Computed values

polar Pca2₁ phase of Hf0.5Zr0.5O2 with 9.38 cat.% Ce, zero stress, one Zr15Hf14Ce3O64 special quasirandom structure (SQS) / PBEsol (remark: not checked against measurements) / bulk modulus (Voigt–Reuss–Hill average) 211 GPa / shear modulus (Voigt–Reuss–Hill average) 100 GPa
ion-pair production in the gas phase (e + RuClBr3 → RuBr3⁺ + Cl⁻ + e) / B2GP-PLYP-D3(BJ)//ωB97X-D3(BJ) (remark: not checked against measurements; a ground state's spin is unsure) / E_th (thermochemical, 0 K) 8.14 eV
AlN (aluminum nitride), oxygen substitutional on nitrogen complexed with a silicon substitutional on aluminum (O_N–Si_Al), ground-state structure at each charge state q / DD-r²SCAN (remark: the pair may not be bound; its two charges lie on unlike sites or axes; not checked against measurements) / (2+/0) thermodynamic transition level above the valence band edge 4.41 eV / rate of change with pressure of E_T − E_V for the (+2/0) level 16 meV/GPa / pressure dependence of the (+2/0) level depth below E_C, d(E_C − E_T)/dP 27 meV/GPa
C (Fd-3m), in compression along [111], other stresses relaxed / r2SCAN / lateral strain in the [1-10] direction at 0.8% axial compression 0.0 % / lateral strain in the [1-10] direction at 2% axial compression 0.1 % / lateral strain in the [1-10] direction at 4% axial compression 0.2 % / lateral strain in the [1-10] direction at 6% axial compression 0.4 % / lateral strain in the [1-10] direction at 8% axial compression 0.5 % / lateral strain in the [1-10] direction at 10% axial compression 0.7 %
InN(0001) surface with spectator H adatoms away from the reaction site, reaction Al(CH3)3(g) + NH2* → NH(Al(CH3)2)* + CH4(g) (exchange with a surface group; the two bonds swap partners) at a surface In atom, θ_H = 0.75 ML, neighbouring In site occupied by H, cell area 1.30 nm² / HSE06-D3(BJ)//r²SCAN+rVV10 (remark: not checked against measurements; other bonds change too; the surface rearranged as it relaxed) / E_a from the start of the path 1.84 eV / E_TS − E(separated reactants) -0.31 eV / E_a,rev (from adsorbed products) 1.19 eV
gas-phase reaction PH2(nPr) → PH + C3H8 / CCSD(T)//PBE0-D3(BJ) (remark: not checked against measurements) / reaction enthalpy ΔH_r at T = 298 K 186.1 kJ mol⁻¹
amorphous indium gallium zinc oxide with an atomic ratio of In:Ga:Zn = 2:3:1, O atom (bonded to 3 Ga; 3.63 Å from the defect) at an O vacancy holding one H (charge +1; as H on metal; the missing O was bonded to 1 In, 2 Ga and 1 Zn; nearest metals Ga at 2.0 Å, Ga at 2.2 Å, Zn at 2.2 Å, In at 2.6 Å and Ga at 2.9 Å) / r2SCAN (remark: such values missed their lab check; a learned potential made the glass; includes a lasting rearrangement of the glass) / ¹⁷O quadrupole coupling constant (C_Q) 4.92 MHz / quadrupole asymmetry parameter η 0.73
isolated neutral F–K diatomic system, lowest-energy electronic solution found, vs. two non-interacting atoms / scalar-relativistic CCSD(T) (remark: not checked against measurements) / pair interaction energy at an interatomic distance of 0.4 Å 814.3 eV / pair interaction energy at an interatomic distance of 0.45 Å 615.9 eV / pair interaction energy at an interatomic distance of 0.5 Å 466.1 eV / pair interaction energy at an interatomic distance of 0.6 Å 258.5 eV / pair interaction energy at an interatomic distance of 0.7 Å 145.0 eV / pair interaction energy at an interatomic distance of 0.8 Å 84.13 eV
gas-phase ion-pair formation e⁻ + Ga(OMe)3 → Ga(OMe)2⁻ + OCH3⁺ (rearranged) + e⁻ / CCSD(T)//ωB97X-D3(BJ) (remark: not checked against measurements) / E_th (thermochemical, 0 K) 8.79 eV
the gas-phase reaction Ir(EtCp)(chd) + H2 → IrH(chd) + EtCpH, chd: 1,3-cyclohexadiene / ωB97M(2)//PBE0-D3(BJ) (remark: not checked against measurements; the saddle lies below the separated products; oxidative addition wasn't searched) / ΔH‡ (298 K), one step, relative to separated reactants 166.8 kJ mol⁻¹
solid Ce(C5HMe4)3 (C5HMe4 has SMILES Cc1c(C)c(C)[cH-]c1C), molecular crystal, space group R-3, Z = 2 in the primitive cell / PBE0-D4//rev-vdW-DF2 (remark: the same calculation in rev-vdW-DF2 missed its lab check on differences between like compounds; melting and decomposition are ignored; this method overstates metal-organics' vapor pressures, on average over tenfold) / vapour pressure at 25 °C expressed as log₁₀(p/Pa) -4.0 / vapour pressure at 200 °C expressed as log₁₀(p/Pa) 3.9 / vapour pressure at 250 °C expressed as log₁₀(p/Pa) 5.1 / vapour pressure at 300 °C expressed as log₁₀(p/Pa) 6.1 / temperature at which the vapour pressure of the solid reaches 1 Torr 419 K
Ru(0001) (clean surface), tricarbonyl(trimethylenemethane)ruthenium adsorbed on a full inhibitor layer of benzotriazole (bound by benzotriazole → C6H5N3*; 1.9 per nm²), less one molecule per cell,, 1.57 nm² supercell / r²SCAN+rVV10 / shortest adsorbate–surface C–Ru distance (C of the adsorbate, Ru of the surface) 1.97 Å / precursor Ru height above the top non-hydrogen atom of the undisturbed layer 0.0 Å / Bader charge of the adsorbate -1.41 e
Si–C bond cleavage in the SiC or SiCO cluster model Si(OH)3-CH2SiH3 by OH⁻ in aqueous solution, no further explicit waters, etchant at 1 mol/L, associative path / ωB97M-V/C-PCM//B3LYP-D4 (remark: this method missed its lab check; the change with temperature is unreliable; with so few waters the separated reactants lie too high, so the etchant seems too reactive) / log10(k_Eyring/s⁻¹) per bond at 80 °C with 1 mol/L etchant 2.4
3R-stacked bilayer MoS2 (AbA BcB), biaxially strained by -2%, stacking written from the bottom layer up, anion sites capitalized / HSE06 on r²SCAN+rVV10 geometries (remark: not checked against measurements) / calculated band-gap energy 2.09 eV
bare amorphous InGaZnO4, reaction H2 → H* + H* (dissociative adsorption), 1.16 nm² cell / rev-vdW-DF2//r²SCAN+rVV10 (remark: not checked against measurements; one patch of a glass that a learned potential made) / adsorption energy prior to reaction (negative values indicate binding) -0.16 eV / reaction energy (from the separated reactants to the product, at the best site found) -0.87 eV
B at the Σ7 (321)[-111] symmetric tilt grain boundary in fcc Rh, one solute atom per 0.81 nm² / r2SCAN (remark: only its sign was checked against measurements; the host has moments that may be an artifact) / Rice-Wang change in work of separation per solute atom, solute left in its as-cleaved position (negative if embrittling) 0.28 eV / W_sep(segregated) − W_sep(clean), as-cleaved solute position 0.06 J m⁻²
cubic BN (boron nitride) (F-43m, No. 216), vacancy Frank partial, (111) stacking fault bounded by 1/3⟨111⟩ partials running along ⟨110⟩, minimum-energy core found, arrayed dipoles with a core-to-core spacing of 12 Å / HSE06 on r²SCAN geometries (remark: this method missed its lab check; the cell has little or no gap, so it may not be converged; bands overlap or are partly filled) / E_HOMO − E_VBM(bulk) over both dislocation cores, with bulk E_g = 5.79 eV 1.27 eV / LUMO energy above the bulk valence-band edge, both cores considered, with a bulk bandgap of 5.79 eV 1.69 eV
fcc Cu(111)/hcp Ru(0001) (4 atomic layers)/fcc Cu(111) stack, layers named in order from the bottom, domain matching 13:12:13 in surface cells, strain within 1.8%, close-packed rows offset in azimuth by 16° then 16° relative to the preceding layer, two leads crystallographically aligned / r2SCAN (remark: an idealized interface) / plane-to-plane distance from the lowest ruthenium layer to the copper layer directly beneath it 2.28 Å / minimum Cu-Ru distance between the bottom Cu layer and the Ru layer 2.46 Å
wurtzite GaN with B on 16.7% of the cation sites, (0001) film at +1% biaxial strain, one quasi-random Ga40B8N48 cell, uniform polarization reversal through the layered hexagonal structure / HSE06 on r²SCAN+rVV10 geometries / calculated band-gap energy (at the transition state) 3.03 eV
α-cristobalite SiO2(101) with 4.9 F per nm², ligand transfer F* + In(CH3)3 → CH3* + InF(CH3)2, which hands CH3 to a top Si atom (originally bonded to 3 O and 1 F), 1.63 nm² cell / ωB97M-V//r²SCAN+rVV10 (remark: r2SCAN+rVV10 missed its lab check on barriers) / barrier height measured from the adsorbed state 0.91 eV / E_TS − E_separated reactants 0.42 eV / reverse activation barrier relative to the adsorbed products 1.10 eV / overall activation energy with desorption included, taken as the largest climb from any state to a later one 0.91 eV
vapor-phase elimination of atomic O from BOI to give BI / ωB97M-V//ωB97X-D3(BJ) (remark: not checked against measurements) / bond dissociation energy at 0 K 8.54 eV
near-interface C dangling bond backed by three Si, Al2O3 on 4H-SiC(0001), 1.0 Å into the 4H-SiC from interface 2, the C face, (000-1), of 4H-SiC against Al2O3, total charge 0, reaction: among the atoms of C• + H2, a step that breaks C-H and Al-H and forms C-H, Al-H and Al-H / RPBE (remark: one path at one site in one model; an end point may not be fully relaxed; the same calculation in HSE06 missed its lab check) / energy change from the isolated neutral dangling bond and gaseous H2 to the final state 1.01 eV / ΔE of reaction, isolated reactants to isolated products 0.62 eV
amorphous oxide of Ga and Zn in the atomic ratio 1:1, O atom (bonded to 2 Ga and 1 Zn; 2.53 Å from the defect) at an O vacancy holding two H (charge 0; as two H on metals; the missing O was bonded to 2 Ga and 2 Zn; nearest metals Ga at 1.9 Å, Zn at 2.3 Å, Zn at 2.7 Å, Zn at 3.0 Å and Ga at 3.0 Å) / r2SCAN (remark: such values missed their lab check; a learned potential made the glass) / ¹⁷O quadrupole coupling constant (C_Q) 4.61 MHz / quadrupole asymmetry parameter η 0.66
zinc blende boron arsenide, B vacancy, q = -3, without phonon-carrier scattering / r²SCAN + T-matrix and Boltzmann transport (remark: this method missed its lab check on dopants that give free carriers; a lower structure may have been missed; this charge state may not be the stable one) / defect concentration giving Δκ_L/κ_L,0 = −10% at 300 K 3e+17 per cm³ / defect concentration giving Δκ_L/κ_L,0 = −50% at 300 K 3.1e+18 per cm³
Ge(100)-(2×1) surface made up of H–Ge–Ge–OH dimers with all OH groups on one side of the row, band of the torsion of CH3 bonded to N (mixed with the skeletal bend at Hf bonded to three N and O; 2 modes per cell) at the reacting site after the step O-H* + Hf(NMe2)4 → O-Hf(NMe2)3* + HNMe2, cell area 1.3 nm² / r²SCAN+rVV10 (remark: not checked against measurements; this method's intensities are noisy on Si and Ge, and weak ones by twofold or more; the product may have lower forms) / IR intensity per cell with the field normal to the surface 2.5 km/mol
Al2O3(0001) (α phase, clean surface), ordered monolayer of the thiol C11H22S (R-SH → RS* + H*, R = undec-10-enyl, H* on a surface anion), grafting density 5.11 molecules/nm², 1 per simulation cell / rev-vdW-DF2 / no. of gauche bonds in tails 0 per cell / mean number of surface anchoring bonds 1 per molecule / distance from the adsorbed molecule's S to the surface Al it is bonded to 2.22 Å
otherwise H-passivated 4H-SiC(000-1) surface with bilayer-high steps, reaction SiCl3CH3(g) → SiCl2CH3* + Cl* (dissociative adsorption) at two neighbouring atoms of a step's edge (bare Si and bare Si), 2.62 nm² surface cell / HSE06-D3(BJ)//r²SCAN+rVV10 (remark: r2SCAN+rVV10 missed its lab check on barriers; a barrierless path may exist; a higher saddle may lie on the way; a spin crossing wasn't calculated; a structure isn't fully relaxed) / ΔE‡ (from the adsorbed state) 0.34 eV / overall activation energy, largest rise from any state to a later one 0.34 eV
gas-phase reaction Sc(thd)3 → Sc(thd)2 + thd, thd: 2,2,6,6-tetramethyl-3,5-heptanedionato / ωB97M-V//PBE0-D3(BJ) (remark: not checked against measurements; the functionals disagree widely) / bond dissociation energy at 298 K (as an enthalpy) 528.3 kJ mol⁻¹ / reaction Gibbs energy, Δ_rG, at T = 298 K and p = 1 bar 461 kJ mol⁻¹ / reaction Gibbs energy, Δ_rG, at T = 500 K and p = 1 bar 411 kJ mol⁻¹ / reaction Gibbs energy, Δ_rG, at T = 700 K and p = 1 bar 362 kJ mol⁻¹
clean (100)-oriented TiN surface, reaction [C4H7O]* + Ru(dmbd)(CO)3 → [C4H7O]Ru(dmbd)(CO)2* + CO (Ru(dmbd)(CO)3 = tricarbonyl(2,3-dimethylbutadiene)ruthenium) at a full inhibitor layer of butanal (bound by butanal → C4H7O* + ½ H2; 5.6 per nm²), less one molecule per cell,, 1.78 nm² supercell / optB88-vdW//r²SCAN+rVV10 (remark: not checked against measurements; from a constrained structure, not a true saddle) / energy of the transition state with respect to the separated reactants 2.96 eV
Cu2O(100) surface bearing 5.6 bridging OH groups per nm², representing the native oxide of copper, reaction Ru(EtCp)2 → C14H17Ru* + H* (by C-H scission, and then H2O leaves to the gas; Ru(EtCp)2 = bis(ethylcyclopentadienyl)ruthenium) at a full inhibitor layer of acetylacetone (enol) (bound by Hacac + OH* → C5H7O2* + H2O; 2.8 per nm²), 1.43 nm² supercell / r²SCAN+rVV10 / r‡(H–O) for the reacting atoms 1.34 Å / r‡(C–Cu) for the reacting atoms 1.99 Å / r‡(C–H) for the reacting atoms 1.37 Å / r‡(O–Cu) for the reacting atoms 2.65 Å
low-k organosilicate glass (SiCOH) with a 2:3 CH3:Si ratio (Si27C18O45H54 supercell), reaction Si-CH3 + H2O → Si-OH + CH4 of one molecule with one Si-CH3 bond, in the activated complex, from one site chosen for its low-lying saddle point, scissile bond 1.83 Å, target Si with a first shell of 3 O and 1 C, leaving C with 3 H and 1 Si at 111°, 111° and 111° to the scissile bond / r²SCAN+rVV10 (remark: the glass is a bond-switching model) / q_Bader(attacked Si) 3.21 e / Bader charge on the leaving C atom -0.64 e / Bader charge of the oxygen from the molecule -1.40 e / Bader charge on the transferred H atom 0.57 e
HCHO over Ir(111) partly covered by a (2×2) O adlayer of one-quarter monolayer in fcc threefold hollows, undissociated, 0.98 molecules/nm² / r²SCAN+rVV10 (remark: at best metastable, as a reacted form is lower in r2SCAN+rVV10) / adsorbate net charge from Bader analysis -0.44 e / work function change upon adsorption -0.25 eV